We ran r²SCAN+U on TaPaMn2O8 (Imm2, orthorhombic) and found that its total magnetic moment per atom is 0.67 μB/atom.

When FeSbTe (P2_1/c, monoclinic) is calculated with r2SCAN, the electron occupation of the 3d subshell per iron atom is 7.1, the occupied Fe 3d band center relative to the valence band maximum is -1.11 eV, the electron occupation of the 5s subshell per antimony atom is 1.7, the occupied Sb 5s band center relative to the valence band maximum is -9.13 eV, the electron occupation of the 5p subshell per antimony atom is 3.3 and the occupied Sb 5p band center relative to the valence band maximum is -3.05 eV.

We ran r2SCAN on Sc2Fe2Ga (Immm) and found that its Sc 3d projected DOS at the Fermi level (states/eV per Sc atom) is 0.44, its Fe 3d projected DOS at the Fermi level (states/eV per Fe atom) is 0.60, its Ga 4s projected DOS at the Fermi level (states/eV per Ga atom) is 0.047 and its Ga 4p projected DOS at the Fermi level (states/eV per Ga atom) is 0.49.

We ran r2SCAN on LaPd2BiSb (P4/nmm) and found that its bare plasma frequency ωpl is 3.60 eV, its Fermi-surface rms average of vF is 4.70 ×10⁵ m/s, its product of resistivity and mean free path is 20.2 ×10⁻¹⁶ Ω m², its lowest plasma frequency ωp is 3.14 eV, its highest plasma frequency ωp in any direction is 3.81 eV and its product of resistivity and electron mean free path along the most favourable axis is 17.5 ×10⁻¹⁶ Ω m².

When the 119Sn Mössbauer parameters of Sn3ZnSb4 (R3m, rhombohedral) is calculated with r²SCAN+rVV10, the average Mössbauer isomer shift (IS) referenced to CaSnO3 or SnO2 is 2.35 mm/s.

When W3Lu2O12 (C2/c, monoclinic) is calculated with r2SCAN, the mn* at 3° to the bc-plane normal is 2.1 mₑ, the effective electron mass in the b direction is 3.9 mₑ and the electron mass 3° off the c-axis is 7.7 mₑ.

We ran r2SCAN on SrNiAuGa2 (P4/nmm) and found that its density of states at the Fermi energy including spin-orbit interaction is 0.48 per eV per atom.

When CuCrZrS4 (Cm) is calculated with r2SCAN, the effective electron mass in the b direction is 0.29 mₑ, the electron effective mass at 22° from c* is 1.3 mₑ and the electron effective mass at 9° from [10−1] is 12 mₑ.

We ran r2SCAN on Hg3MgRb2F12 (R-3m, rhombohedral) and found that its shortest Mg–F distance is 1.97 Å, its shortest Hg–F distance is 2.12 Å and its shortest Rb–F distance is 3.01 Å.

When Zn(NH3)2Cl (C2/c) is calculated with r²SCAN+rVV10, the electron occupation of the 3d subshell per zinc atom is 10, the centroid of the occupied Zn 3d PDOS (EF = 0) is -6.33 eV, the electron occupation of the 2p subshell per nitrogen atom is 4.4, the centroid of the occupied N 2p PDOS (EF = 0) is -6.44 eV, the electron occupation of the 1s subshell per hydrogen atom is 0.4 and the centroid of the occupied H 1s PDOS (EF = 0) is -7.50 eV.

When Ba3Si3ON5Cl (Cc, monoclinic) is calculated with r2SCAN, the conduction-band effective mass along the bc-plane normal is 0.60 mₑ, the effective electron mass in the b direction is 0.64 mₑ and the me* along c is 0.79 mₑ.

When BiAsO4 (Pmn2_1, orthorhombic) is calculated with r²SCAN shifted to the HSE06 gap, the optical absorption edge at 1 μm⁻¹ (direct transitions only) is 4.51 eV, the calculated energy difference ΔE (absorption onset minus band gap) is 0.07 eV, the optical absorption edge at 10 μm⁻¹ (direct transitions only) is 4.82 eV, the 589 nm absorption coefficient due to k-conserving transitions is 0.00 per μm and the η_max of an ideal 0.5 μm thick solar cell (direct transitions only) is 0.0 %.